* europium(II) iodide [Pnma, #62]: r2SCAN+rVV10 shifted to the HSE06 gap index of refraction along a at a wavelength of 589 nm 2.00, refractive index at 589 nm for light polarized along b 2.00, refractive index at 589 nm for light polarized along c 2.02
* Y2AgGa2 [P4/mbm]: DFT (r2SCAN) mean Bader charge on yttrium atoms 1.56 e, mean Bader charge on silver atoms -0.94 e, mean Bader charge on gallium atoms -1.09 e
* AlVAsO6 [P42nm]: r2SCAN+U mean Bader charge on aluminum atoms 2.60 e, mean Bader charge on vanadium atoms 2.26 e, mean Bader charge on arsenic atoms 2.91 e, mean Bader charge on oxygen atoms -1.30 e
* MgCoGa [Imma, #74]: DFT (r2SCAN) elastic modulus c44 81.2 GPa, elastic modulus c55 77.8 GPa, elastic modulus c66 49.8 GPa
* CrVCl4 [C2/c, #15]: r2SCAN+U effective hole mass along a direction tilted 3° from the normal to the a–b plane 3.3 m₀, b-axis hole mass mh,b 4.2 m₀, hole effective mass at 3 degrees from the crystallographic a direction 43 m₀
* K3CuCd2F9 [C2/m, #12]: r2SCAN+U EFG Vzz (Cu) 28.4 ×10²¹ V/m², EFG asymmetry parameter η at the Cu site 0.01, absolute value of the nuclear quadrupole coupling constant of copper 151 MHz, highest zero-field quadrupole resonance frequency of the Cu nuclei 75.6 MHz, EFG Vzz (Cd) 3.23 ×10²¹ V/m², EFG asymmetry parameter η at the Cd site 0.50
* La5RuSi2 [Pbam]: DFT (r2SCAN) average interband ε₂ between 800 and 2500 nm 30
* SmMg2Cu9 [P63/mmc, #194]: DFT (r2SCAN) (remark: 4f levels left out) calculated bandgap 0.00 eV